Task: estimate the r2SCAN+rVV10 result for SnAg2Te3 (P-3m1).
Answer: G 20 GPa and modulus of elasticity 54 GPa

Task: estimate the r2SCAN+rVV10 result for V2HfCr3Te6 (P-31m).
Answer: formation energy from the elements -0.49 eV/atom

Task: estimate the PET-OMat, harmonic, on a structure that the potential relaxed and DFT didn't result for CoNiYO4 (P21/m).
Answer: MLIP-predicted lowest ω_opt(Γ) (< 0 if imaginary) 19 cm^-1, MLIP highest zone-center phonon frequency without the non-analytical correction 639 cm^-1, lowest vibrational wavenumber among modes that double the unit cell (machine-learned force field, negative when imaginary) 10 cm^-1, wavenumber of the largest imaginary mode from a machine-learned force field (written as negative, 0 if absent) 0 cm^-1, highest phonon frequency from a machine-learned interatomic potential 646 cm^-1 and MLIP-predicted mean phonon wavenumber 348 cm^-1

Q: What does r2SCAN+rVV10 give for Ag2Ta2Se5 (P21/c)?
A: The formation energy from the elements is -0.65 eV/atom.